Calculations on Nb5W3(01-18) surface (space group R-3m) with r²SCAN yield a γ_surf of 2.66 J/m2. Calculations on the (100) surface of Zr3AlC4 (space group Pm-3m) with r²SCAN yield a γ_surf of 1.45 J/m2. With r2SCAN+rVV10, we obtain for As4BeMgSn2(101) surface (space group I-4) a γ_surf of 0.80 J/m2. With r²SCAN, we obtain for GaOSc3(100) surface (space group Pm-3m) a γ_surf of 1.23 J/m2. Calculations on BiNa3O4(011) surface (space group P2/c) with r²SCAN yield a γ_surf of 0.68 J/m2. Calculations on LiTe4Y3(001) surface (space group I4/mmm) with GGA-PBEsol yield a γ_surf of 0.42 J/m2. Calculations on AuNaTe(11-20) surface (space group P63/mmc) with r²SCAN yield a γ_surf of 0.25 J/m2. With r2SCAN+rVV10, we obtain for the (110) surface of AgBSe2 (space group I-42d) a γ_surf of 0.35 J/m2. Calculations on beta-Al2Ca3N4(100) surface with r²SCAN yield a γ_surf of 1.14 J/m2. Calculations on ordered Mg0.2Cd0.8Se(10-11) surface (space group P3m1) with r²SCAN (remark: perhaps lowered by a distortion) yield a γ_surf of 0.45 J/m2. With r²SCAN, we obtain for PtSr3Zn3(10-1) surface (space group C2/m) a γ_surf of 0.57 J/m2. Calculations on Co3CuSc2(01-15) surface (space group R-3m) with r²SCAN yield a γ_surf of 2.00 J/m2. With r²SCAN, we obtain for Ti2Zr(20-21) surface (space group P6/mmm) a γ_surf of 1.85 J/m2. Calculations on GeO2(101) surface (space group I-42d) with r²SCAN yield a γ_surf of 0.68 J/m2. With r²SCAN, we obtain for the (20-21) surface of Rb2Mg2Si2O7 (space group P-31m) a γ_surf of 0.67 J/m2. With r2SCAN+rVV10, we obtain for GeMgP2(116) surface (space group I-42d) a γ_surf of 1.01 J/m2.